First-principles data

Formula; Space group; System; Functional; Remark; Result
hydroxylated anatase TiO2(001) surface (4.7 terminal OH/nm²); -; O atom (bonded to C and Hf) of intact adsorbed Hf(OMe)4, coverage 0.78 per nm²; HSE06 ΔSCF on r2SCAN+rVV10 geometries; "not checked against measurements; the real surface's full reconstruction is left out"; ΔBE(O 1s) vs. O bonded to C and Hf in Hf(OMe)4(g) 0.07 eV
diamond (C); -; arsenic-beryllium pair (AsC–BeC), charge 0, spin 1/2, about C3v symmetry, nucleus: C with 3 C at 1.51 to 1.54 Å and 1 Be at 1.62 Å, 2.49 Å from the atom with the most spin, mean of 3 alike; PBEsol on HSE06 geometries; -; "isotropic ¹³C hyperfine coupling constant 23.1 MHz; ¹³C anisotropic hyperfine parameter b (A∥ = a + 2b) 12.1 MHz; Voronoi atomic spin population ρ 0.097 electrons"
a bilayer of ZrSSe (S-Zr-Se from the bottom) on ZrSe2 in AbC AcB stacking; -; sites lettered from the bottom, anions in capitals, strained to a common lattice; optB86b-vdW; not checked against measurements; "E_VBM − E_vac (top side) -5.631 eV; conduction-band minimum (CBM) measured from the upper-surface vacuum level -5.336 eV"
α-cristobalite SiO2(101) with 4.9 single silanols per nm²; -; "reaction O-AlMeCl* + H2O2 → O-AlCl(OOH)* + CH4 (co-reactant's ligand exchange; following O-H* + AlMe2Cl → O-AlMeCl* + CH4; the grafted Al is bonded to one O and one OH of the surface), 1.63 nm² cell"; HSE06-D3(BJ)//r2SCAN+rVV10 with a CCSD(T) cluster correction; not checked against measurements; "reactant adsorption energy (negative if bound) -0.82 eV; reaction energy from separated reactants to separated products -1.53 eV; reaction energy ΔE_r before product desorption, referenced to the separated reactants -1.73 eV; desorption energy of the gas-phase product 0.20 eV"
amorphous In-Zn oxide (In:Zn = 1:2); -; O atom (bonded to 1 In and 3 Zn at 1.96 to 2.18 Å), defect-free, quenched sample 4; LAK on r2SCAN geometries; "such values missed their lab check; a learned potential made the glass"; ¹⁷O quadrupole coupling C_Q (eQV_zz/h) -2.01 MHz
amorphous mixed oxide of indium, gallium and zinc in the atomic proportions 2:1:3; -; "Zn atom (bonded to 4 O; 3.32 Å from the defect) at an O vacancy (charge +2; the missing O was bonded to 3 In and 1 Zn; nearest metals In at 2.3 Å, In at 2.3 Å, In at 2.4 Å, Zn at 2.8 Å and Zn at 3.3 Å)"; r2SCAN meta-GGA; "not checked against measurements; a learned potential made the glass; without the cell's charged background, about 0.2 eV higher per unit of positive charge; with the core hole its sign may differ"; "Zn 1s BE shift (initial state only) vs. mean Zn BE of the defect-free film -0.28 eV; initial-state zinc 1s core-electron binding energy minus that of the same atom without the defect -0.13 eV"
B-on-Si substitution at the coincidence heterointerface of Pnma NiSi(010) and WC-prototype TaN(0001) with Ta termination; -; one solute atom per 1.42 nm², matched at 5:19 surface cells, rotated by 7.4°, TaN strained by 3.5% and -3%; r2SCAN meta-GGA; "this method missed its lab check; an idealized interface, with no sites tried inside the TaN; the host has moments that may be an artifact; the conductor would break within itself first"; "change in Griffith work of interfacial separation per solute atom (Rice-Wang, negative if embrittling), solute on the NiSi fracture surface 0.07 eV; W_sep(segregated) − W_sep(clean) per unit area, solute on the NiSi fracture surface 0.01 J m⁻²"
the reactant complex of the gas-phase ligand exchange NbBr5 + Al(N(CH3)2)3 → Nb(N(CH3)2)Br4 + Al(N(CH3)2)2Br; -; singlet; ωB97X-D3(BJ); -; "r_Al–Br (bond formed during the reaction) 2.78 Å; Al-Br Mayer bond order (bond formed by the reaction) 0.30"
Si2CN4; Aea2; molybdenum at the silicon position (MoSi); DD-RSH-CAM; less sure for a partly filled d or f shell; "(2+/1+) level relative to the valence band maximum 1.35 eV; (2+/1+) level's depth below the conduction band minimum 6.10 eV; (1+/0) level relative to the valence band maximum 2.57 eV; (1+/0) level's depth below the conduction band minimum 4.89 eV; (0/1-) level relative to the valence band maximum 4.50 eV; (0/1-) level's depth below the conduction band minimum 2.95 eV"
the reaction SiH2Cl2* → SiH2Cl* + Cl* on Si-terminated TaSi2(10-12) precovered with 9.2 Cl per nm²; -; 1.53 nm² cell; r2SCAN+rVV10//rev-vdW-DF2; "the same calculation in rev-vdW-DF2 missed its lab check on clean surfaces' barriers; the surface itself rearranges; the layer rearranges into a lower form than its reference; it may split as it lands; the layer has a lower arrangement that the search missed; counts from the reactant's rearranged layer; the top may be too high, as its layer is in a higher form than the reactant's; may include a further rebuilding of the surface; the layer is metastable; only an estimate, as no saddle converged"; intrinsic activation energy of the surface step, from the adsorbed reactant 2.97 eV
β-SiC; -; gallium at the carbon position (GaC), charge +1, 2 unpaired electrons, no free-carrier scattering, 1e20 defects/cm³; r2SCAN + T-matrix and Boltzmann transport; "this method missed its lab check on dopants that give free carriers; leaves out scattering by the defect's spin or reorientation; rough, as its electronic state depends on the k-points"; "⟨τ_ph-def⁻¹⟩ at 2 THz (mass difference only) 0.32 ns⁻¹; ⟨τ_ph-def⁻¹⟩ at 3 THz (mass difference only) 2.1 ns⁻¹; ⟨τ_ph-def⁻¹⟩ at 4 THz (mass difference only) 9.7 ns⁻¹; ⟨τ_ph-def⁻¹⟩ at 6 THz (mass difference only) 160 ns⁻¹; ⟨τ_ph-def⁻¹⟩ at 8 THz (mass difference only) 120 ns⁻¹; ⟨τ_ph-def⁻¹⟩ at 12 THz (mass difference only) 57 ns⁻¹"
bare Si0.5Ge0.5(100) slab with surface dimers buckled in a p(2 × 2) pattern; -; "C atom (in CH3; bonded to 3 H, and to Si of the surface) of reacted AlMe2(OiPr) (split into C4H10AlO (on Ge and Si) and CH3 (on Si)), coverage 0.82 per nm²"; r2SCAN ΔSCF on r2SCAN+rVV10 geometries; "not checked against measurements; one random arrangement of the alloy; other products may be lower"; "C 1s photoelectron binding-energy shift ΔE_b, taking C bonded to 3 H and Al in gaseous Me2Al(O-i-Pr) as zero -0.63 eV; initial-state part of the C 1s shift (relative to C bonded to 3 H and Al in gaseous AlMe2(OiPr)) 1.41 eV; ΔE_FS(C 1s) relative to C bonded to 3 H and Al in gaseous AlMe2(OiPr) -2.04 eV"
clean Rh(111) surface; -; "C atom (bonded to H and 2 C, and to Rh of the surface; one of 4 alike) of intact adsorbed HfCp(NMe2)3, coverage 1.01 per nm²"; r2SCAN+rVV10; partly dissociated, with a bond stretched by over 18%; "r(C-H) 1.09 Å; length of the shortest carbon–carbon bond 1.45 Å; maximum bond distance r_max(C–C) 1.49 Å; C–Rh bond length to the surface 2.19 Å; perpendicular height above the outermost heavy atom of the adsorbate-free substrate 2.0 Å"
amorphous Al2O3 on the (001) surface of bixbyite In2O3; -; "O atom (bonded to 1 H at 0.97 Å and 2 Al at 1.83 to 1.90 Å; bonded to the added H; 1.7 Å into the amorphous Al2O3 from the interface) at W on In's site with added H (charge +4; at the interface) in a stack"; HSE06 hybrid DFT; "one small model of the interface; includes a wider rearrangement of the stack"; ground-state IAO charge of O -0.77 e
otherwise H-terminated Si(001)-(2×1); -; reaction Si(SiH3)4(g) → Si(SiH3)3* + SiH3* (dissociative adsorption) at the two atoms of one dimer (bare Si and bare Si), 2.36 nm² cell; r2SCAN+rVV10; not checked against measurements; "reactant adsorption energy (negative if bound) -0.58 eV; ΔE_rxn (separated reactants → product) -2.86 eV"
TiC; Fm-3m; vacancy-mediated antimony diffusion, on C's site, paired with a vacancy of C; RPBE on r2SCAN geometries; not checked against measurements; impurity–vacancy binding energy (positive if attractive) 0.17 eV
reaction SiH2I2* → SiH2I* + I* on Si-terminated NbSi2(10-12) precovered with 3.9 N(CH3)2 per nm²; -; 1.53 nm² cell; optB88-vdW//rev-vdW-DF2; "the same calculation in rev-vdW-DF2 missed its lab check on clean surfaces' barriers; the layer rearranges into a higher form than its reference, and a lower one may exist; any barrier to entering the layer is left out; only an estimate, as no saddle converged"; saddle-point energy with respect to the gaseous reactant 0.33 eV
monoclinic HfO2; -; magnesium-tungsten pair (MgHf–WHf), charge +1, spin 1/2, about C1 symmetry, nucleus: Mg with 7 O at 2.01 to 2.41 Å, part of the defect, 2.16 Å from the atom with the most spin; HSE06 hybrid DFT; this charge is never the stable one; "e²qQ/h for ²⁵Mg 4.56 MHz; EFG asymmetry (V_xx − V_yy)/V_zz 0.48; Voronoi atomic spin population ρ -0.003 electrons; integrated s spin density inside the atomic PAW sphere -0.001 electrons; p-projected spin magnetization within the atom's PAW sphere -0.001 electrons"
amorphous InGaZnO4 (cooled at 270 K/ps); -; "O atom (bonded to 1 In, 1 Ga and 1 Zn; to 1 In, 1 Ga and 2 Zn without the defect; 3.72 Å from the defect) at interstitial H (charge +1; as a hydroxyl; nearest metals Zn at 2.3 Å, Zn at 2.5 Å, Ga at 2.7 Å, Ga at 3.0 Å and In at 3.0 Å)"; LAK on r2SCAN geometries; "such values missed their lab check; a learned potential made the glass"; ¹⁷O quadrupole coupling C_Q (eQV_zz/h) 3.08 MHz
β-Si3N4(0001) with 6.0 OH and 6.0 NH per nm²; -; "N atom (in C11H24N3Zr; bonded to H, 2 C and Zr) of reacted ZrCp(NMe2)3 (turned into C11H24N3Zr (with H from the slab, on O)), coverage 0.67 per nm²"; HSE06 ΔSCF on r2SCAN+rVV10 geometries; "not checked against measurements; the surface is metastable, as it has a lower form; other products may be lower"; N 1s core-level binding-energy shift relative to N bonded to 2 C and Zr in gaseous ZrCp(NMe2)3, averaged over 3 such atoms 2.38 eV
heavily sulfur-doped AlSb (F-43m, 1.1×10²¹ dopant atoms/cm³ on 6.25% of the antimony sites); -; periodic array of neutral dopants, at the undoped r2SCAN+rVV10 lattice, no spin-orbit coupling; LAK on r2SCAN geometries; "not checked against measurements; its carriers are neither clearly free nor bound"; "height of the L valley above the bottom of the conduction band in the pure host 0.216 eV; E_c(Γ) − E_CBM in the undoped host 0.706 eV"
InPd2; Pnma; (101) top surface, current in that plane and perpendicular to [010], single crystal with fully diffuse surfaces; r2SCAN + a Boltzmann size-effect model; "not checked against measurements; its bulk resistivity comes from a calculation that missed its lab check"; "resistivity at 295 K for a film thickness of 5 nm 23.6 μΩ-cm; resistivity at 295 K for a film thickness of 10 nm 18.2 μΩ-cm; resistivity at 295 K for a film thickness of 20 nm 15.2 μΩ-cm"
Se-site Zn in free-standing 2H-WSe2 single layer; -; -; rev-vdW-DF2; such values missed their lab check; "(1+/0) level relative to the valence band maximum 0.13 eV; (1+/0) level's depth below the conduction band minimum 1.47 eV; defect level ε(+1/0) with respect to the vacuum level -5.19 eV; (0/1-) level relative to the valence band maximum 1.16 eV; (0/1-) level's depth below the conduction band minimum 0.44 eV; defect level ε(0/-1) with respect to the vacuum level -4.15 eV"
reaction Cu(hfac)(vtms)(g) + 1/2 chd(g) → Cu(s) + Hhfac(g) + vtms(g) + 1/2 C6H6(g); -; Hhfac: hexafluoroacetylacetone (enol), chd: 1,3-cyclohexadiene, hfac: hexafluoroacetylacetonate, vtms: vinyltrimethylsilane, SiC5H12; ωB97M-V with measured sublimation enthalpies; this method missed its lab check; 298 K reaction enthalpy -0.14 eV
C on O's site with added H near the interface of amorphous Al2O3 on amorphous InGaZnO4; -; 6.9 Å into the amorphous InGaZnO4 from interface 1; HSE06 hybrid DFT; "one site in one model; includes a wider rearrangement of the stack; an unsure charge correction; the passivant doesn't stay bonded at the defect; its depth differs with its charge; not checked against measurements"; "energy gain on capture of a free H atom (positive if bound), Fermi level at the a-InGaZnO4 valence band maximum 5.57 eV; energy released on binding a free H atom, with the Fermi level at mid-gap of amorphous InGaZnO4 4.26 eV; dissociation energy for release of a free H atom, E_F = E_CBM of a-InGaZnO4 2.95 eV"
α-Ge; -; cobalt at a substitutional site (CoGe), at the measured lattice, charge -2, spin 3/2, about Td symmetry, nucleus: Ge with 4 Ge at 2.45 to 2.46 Å, 8.01 Å from the atom with the most spin, mean of 12 alike; r2SCAN on HSE06 geometries; -; Voronoi atomic spin population ρ 0.008 electrons
HF-mediated cleavage, with H3PO4, of the Si–N bond in the SiO_xN_y cluster Si(OSiH3)2(NH2)–NHSiH3 in aqueous solution; -; 3 further explicit waters, etchant at 1 mol/L, its parts already together, associative path; PBE0-D3(BJ)/SMD//B3LYP-D4; this method missed its lab check; "Gibbs free energy of the reactant complex relative to the separated reactants at 25 °C -3.7 kJ/mol; activation free energy from the separated reactants to the first transition state (Si–O bond formation) at 25 °C 9.7 kJ/mol; free energy of intermediate 1 (adduct) at 25 °C with respect to the separated reactants -20.9 kJ/mol; ΔG‡ of TS2 (2 H transfers) measured from the separated reactants at 25 °C -3.0 kJ/mol; ΔG of the second intermediate vs. separated reactants (adduct, 25 °C) -27.8 kJ/mol; third transition-state free energy at 25 °C for silicon–fluorine bond formation with hydrogen transfer, referenced to infinitely separated reactants 9.2 kJ/mol"
rock salt MgO; -; nitrogen-sodium pair (NO–NaMg), charge +1, spin 1/2, about Cs symmetry, nucleus: O with 6 Mg at 2.09 to 2.15 Å, 2.71 Å from the atom with the most spin, mean of 2 alike; HSE06 hybrid DFT; this charge is never the stable one; "a_iso(¹⁷O) -4.16 MHz; ¹⁷O anisotropic HFCC A_aniso (A∥ = A_iso + 2A_aniso) -4.54 MHz; Voronoi atomic spin population ρ 0.024 electrons; integrated s spin density inside the atomic PAW sphere 0.001 electrons; p-projected spin magnetization within the atom's PAW sphere 0.021 electrons"
H2_ads + Br_ads -> HBr_ads + H_ads on Mo5Si3(110) (Si-terminated); -; -; rev-vdW-DF2; not checked against measurements; reaction energy for separately adsorbed reactants and products 1.01 eV
clean AlN(10-10) slab; -; "surface Al atom (bonded to 3 N, and to Cl of the adsorbate; level with the adsorbate-free surface's top heavy atom) beside reacted SiHCl3 (split into Cl2HSi (on Al and N) and Cl (on Al)), coverage 1.08 per nm²"; r2SCAN on r2SCAN+rVV10 geometries; other products may be lower; "Q_Bader of Al (ground state) 2.41 e; Al Bader charge (core-hole state, incl. hole charge) 2.66 e"
amorphous In-Zn oxide (In:Zn = 5:1); -; "In atom (bonded to 5 O; 3.72 Å from the defect) at interstitial H (charge -1; as a hydroxyl; nearest metals Zn at 2.2 Å, In at 2.3 Å, In at 2.6 Å, In at 2.8 Å and In at 3.4 Å)"; r2SCAN meta-GGA; "such values missed their lab check, which had only other elements; a learned potential made the glass; it may ionize in a larger cell; metals trap two of the electrons, and in HSE06 such forms are almost never as stable as charge +1"; "QCC C_Q for In-115 258 MHz; electric-field-gradient (EFG) asymmetry η 0.74"
interstitial H near the interface of HfO2 on In-terminated InAs(001); -; 2.1 Å into the InAs from interface 1, the upper cation-terminated (001) face of InAs against HfO2, bonded to 1 As at charge +1, bonded to 1 In at charge -1; HSE06 hybrid DFT; "one site in one model; shallow levels aren't counted"; q (E_VBM ≤ E_F ≤ E_CBM, InAs) 1 e